Calculated properties

Crystal	Symmetry	Case	Method	net spin magnetic moment per cell [Bohr magnetons]	Maximum atom-resolved spin moment [Bohr magnetons]
α-TiBr3	-	manganese-on-titanium substitution (Mn_Ti), 12.5% Mn doping	rev-vdW-DF2	11	4.287
15R-SiC	R3m	neutral C vacancy (site 5 of 5), 70-atom cell	r2SCAN meta-GGA	2	0.108
orthorhombic MgGeN2	Pna21	neutral nitrogen vacancy defect (Vac_N) (site 2 of 2), supercell of 32 atoms	r2SCAN+D3(BJ)-ATM	1	0.089
inverse spinel MgGa2O4	Imma	neutral Ga vacancy (4-fold site), 28-atom cell	PBE+D3(BJ)	2.999	0.381